Simulation summary

At the r²SCAN ΔSCF on r²SCAN+rVV10 geometries level, a C atom (bonded to 3 H and Si; one of 3 alike) of intact adsorbed SiMe3(NMe2) on clean amorphous InGaZnO4 (0.86 nm⁻² coverage) (remark: not checked against measurements; one small patch, and a learned potential made the glass) shows a core-level C 1s binding-energy shift (relative to C bonded to 3 H and Si in gaseous SiMe3(NMe2)) of 0.32 eV, an initial-state part of the C 1s shift (relative to C bonded to 3 H and Si in gaseous SiMe3(NMe2)) of 1.34 eV and a final-state (screening) part of the C 1s shift (relative to C bonded to 3 H and Si in gaseous SiMe3(NMe2)) of -1.02 eV.

According to r²SCAN+rVV10, 2,2,6,6-tetramethyl-3,5-heptanedione (enol) adsorbed on amorphous SiO2 with 4.1 Si-CH3 per nm² (coverage 0.34 per nm², intact) (remark: not checked against measurements; one small patch, and a learned potential made the glass; at best metastable, as a reacted form is lower in r2SCAN+rVV10) has an adsorption energy (negative if bound) of -0.71 eV.